When AlH adsorbed on Al-terminated RuAl(100) is calculated with rev-vdW-DF2, the nearest-neighbor distance from adsorbate Al to surface Al is 2.75 Å, the shortest interfacial H–Al bond, adsorbate H to surface Al is 1.75 Å and the Al–H bond length in the adsorbate is 1.77 Å.
When Al(C2H5)3 adsorbed on Al-terminated θ-CuAl2(001) precovered with 15.7 Al per nm² (1.46 nm² of surface per periodic cell) is calculated with rev-vdW-DF2, the nearest-neighbor distance from adsorbate Al to surface Al is 2.67 Å, the shortest interfacial C–Al bond, adsorbate C to surface Al is 2.14 Å, the max. Al-C bond length (adsorbate) is 2.29 Å and the d_C–C of the adsorbed species is 1.54 Å.
We ran rev-vdW-DF2 on AlH3I adsorbed on Al/Sc-terminated Al3Sc(111) (remark: a pose with a barely broken bond is lower; some starts fell apart, so it may be short-lived) and found that its nearest-neighbor distance from adsorbate Al to surface Al is 2.52 Å, its shortest interfacial H–Sc bond, adsorbate H to surface Sc is 2.12 Å, its shortest interfacial H–Al bond, adsorbate H to surface Al is 1.78 Å, its max. Al-H bond length (adsorbate) is 2.02 Å and its Al–I bond length in the adsorbate is 2.51 Å.
We ran rev-vdW-DF2 on Al(CH3CH(CH3)O)(CH3)2(ads) on gamma-TiAl(110) (Al-terminated) and found that its nearest-neighbor distance from adsorbate Al to surface Al is 2.64 Å, its shortest interfacial Al–Ti bond, adsorbate Al to surface Ti is 2.83 Å, its shortest interfacial C–Al bond, adsorbate C to surface Al is 2.16 Å, its shortest interfacial O–Al bond, adsorbate O to surface Al is 1.89 Å, its max. Al-C bond length (adsorbate) is 2.28 Å and its d_C–C of the adsorbed species is 1.52 Å.